Computed values

Calculations on NaBa₄As₃O [#140] with r2SCAN+rVV10 yield a formation enthalpy of -1.59 eV per atom.
With DFT (r2SCAN), we obtain for WMnB [Pnma] a formation enthalpy of -0.35 eV per atom.
With r2SCAN+rVV10, we obtain for CuHgInI₆ [#9] a formation enthalpy of -0.39 eV per atom.
Calculations on UCr2B6 [Immm] with DFT (r2SCAN) yield a formation enthalpy of -0.56 eV per atom.
Calculations on CrF₃ [#63] with r2SCAN+U yield a formation enthalpy of -3.03 eV per atom. In experiments on CrF3 (R-3c), the formation enthalpy is -1113.9 kJ/mol (298 K).
With DFT (r2SCAN), we obtain for Lu₅In₃ [#193] a formation enthalpy of -0.45 eV per atom.
With DFT (r2SCAN), we obtain for CaB4O7 [C2] a formation enthalpy of -2.79 eV per atom. As measured, CaB4O7 (P21/c) has a formation enthalpy of -798.8 kcal/mol, or -2.887 eV/atom (single crystal, 298 K).
With DFT (r2SCAN), we obtain for UAlB4 [Cmmm] a formation enthalpy of -0.45 eV per atom.
With r2SCAN+rVV10, we obtain for Mn₂PtTe₃I₂ [#164] a formation enthalpy of -0.56 eV per atom.
Calculations on BaCu₂SiP₃ [#131] with DFT (r2SCAN) yield a formation enthalpy of -0.55 eV per atom.
With DFT (r2SCAN), we obtain for TiFeH6 [F-43m] a formation enthalpy of -0.14 eV per atom.
With DFT (PBE), we obtain for TlBr₂ [#88] a formation enthalpy of -0.64 eV per atom.
Calculations on Lu2ThS4 [Cmmm] with DFT (r2SCAN) yield a formation enthalpy of -2.11 eV per atom.
With DFT (r2SCAN), we obtain for CsCrI₃ [#194] a formation enthalpy of -1.10 eV per atom.
Calculations on ordered Ta₂.₅Nb₀.₅S₂ [#39] with r2SCAN+rVV10 yield a formation enthalpy of -0.89 eV per atom.
With DFT (r2SCAN), we obtain for Na2GeIrO6 [R3] a formation enthalpy of -1.45 eV per atom.